Computed values

DFT (r2SCAN) gives Ru on the Al site at the Σ3 (112)[1-10] symmetric tilt grain boundary of CsCl-type NiAl (1.24 solute atoms per nm²) (remark: a lower, rearranged form isn't counted) a shortest ruthenium-aluminum distance of 2.41 angstrom, a shortest ruthenium-nickel distance of 2.55 angstrom, a Bader-analysis charge state of the ruthenium solute (negative = electrons gained) of -1.32 e and a grain boundary expansion relative to the clean boundary, measured along the boundary normal of -0.01 angstrom.

r²SCAN + a Boltzmann size-effect model gives Ta3AlC2 in P63/mmc ((11-20) top surface, current along [1-100], single crystal with fully diffuse surfaces) (remark: not checked against measurements; its bulk resistivity comes from a calculation that missed its lab check) a film resistivity ρ at t = 5 nm, T = 295 K of 90.4 μΩ·cm, a film resistivity ρ at t = 10 nm, T = 295 K of 60.0 μΩ·cm and a film resistivity ρ at t = 20 nm, T = 295 K of 42.7 μΩ·cm.